K3BaBi4O12 in Im-3m by r²SCAN+rVV10 -> reflectivity difference ΔR between polarisations at λ = 555 nm 0 points
CuIn2AsTe2 in I-4m2 by r²SCAN+rVV10 -> modulus of rigidity (G) 24 GPa, modulus of elasticity in tension 62 GPa
Sn2O3 in R-3 by HSE06+D3 -> net spin moment 0.0 μ_B/atom
ordered Sn0.8Si0.2Te in P1 by r²SCAN+rVV10 -> formation enthalpy -0.2 eV/atom